First-principles data

Ti3NO2 [P-3m1]
functional: r²SCAN
average DOS within approximately ±0.2 eV of the Fermi level: 0.532 states/eV per atom

CaSnS2 [Fd-3m]
functional: r²SCANh
remark: doubtful: it includes the strain energy of another functional's geometry
energy per atom referenced to the P4/mmm atomic arrangement: 42.14 meV atom⁻¹